DFT results

At the r2SCAN level, PtPd6Au2 [C2/m] shows an a of 8.853 Å, a lattice parameter b of 3.954 Å, a c lattice constant of 8.396 Å, a mass per unit volume of 14.61 g/cm³, a mean NN distance of 2.759 Å and an interaxial angle β in the conventional cell of 108.3 deg.
According to r2SCAN, Mn incorporated on the Co sublattice (Mn_Co) (next to 4 B, 2 Co and 9 Ni) in FeCo4Ni3B4 [Amm2, #38] (site fraction 1/12) has an a of 7.168 Å, a lattice parameter b of 4.162 Å, a c lattice constant of 7.029 Å, a mean distance between the dopant and its 15 nearest neighbours of 2.481 Å and a change in average atomic volume of 0.808 %.
According to r2SCAN, Ta incorporated on the Ca sublattice (Ta_Ca) in CaPd2P2 [P2/m, #10] (site fraction 1/6) has an a of 3.972 Å, a lattice parameter b of 4.118 Å, a c lattice constant of 5.125 Å, a mean distance between the dopant and its 16 nearest neighbours of 3.137 Å and a change in average atomic volume of -0.580 %.
According to r2SCAN, Au2Ag3 [I4/mmm, #139] has an a of 2.888 Å and a c lattice constant of 20.77 Å.
At the rev-vdW-DF2 level, HfTiSnS6 [P1, #1] shows an a of 3.575 Å, a lattice parameter b of 6.821 Å, a c lattice constant of 8.642 Å, a mass per unit volume of 4.549 g/cm³, a mean NN distance of 2.478 Å and an average distance d_avg from Hf to the 6 nearest atoms of 2.546 Å.
At the r2SCAN level, Y2ZnSb4 [P-4m2, #115] shows an a of 4.281 Å and a c lattice constant of 10.09 Å.
According to r2SCAN, Na incorporated on the Ba sublattice (Na_Ba) (5-fold site) in Ba2OFAt [C2/m, #12] (site fraction 1/12) has an a of 14.19 Å, a lattice parameter b of 4.402 Å, a c lattice constant of 10.68 Å, a mean distance between the dopant and its 5 nearest neighbours of 2.430 Å and a change in average atomic volume of -1.690 %.
At the r2SCAN level, Mg2CdZnSe4 [P3m1] shows an a of 4.188 Å and a c lattice constant of 13.71 Å.
According to r2SCAN, PtAg [R-3m, #166] has an a of 2.795 Å, a c lattice constant of 28.40 Å, a mass per unit volume of 15.71 g/cm³, a mean NN distance of 2.795 Å and a minimum distance between any two atoms of 2.795 Å.
According to r2SCAN, Ga incorporated on the W sublattice (Ga_W) in ReO3-type tungstic oxide (site fraction 1/8) has an a of 3.804 Å, a mean distance between the dopant and its 6 nearest neighbours of 1.944 Å and a change in average atomic volume of 0.580 %.
According to r2SCAN, In incorporated on the Au sublattice (In_Au) in A15 Ta3Au (site fraction 1/8) has an a of 5.220 Å, a mean distance between the dopant and its 12 nearest neighbours of 2.909 Å and a change in average atomic volume of 0.589 %.
According to r2SCAN, Ta incorporated on the Nb sublattice (Ta_Nb) (site 3 of 4) in Nb8RuAl3C4 [Imm2, #44] (with 6.25% tantalum) has an a of 3.119 Å, a lattice parameter b of 27.60 Å, a c lattice constant of 5.356 Å, a mean distance between the dopant and its 3 nearest neighbours of 2.177 Å and a change in average atomic volume of -0.143 %.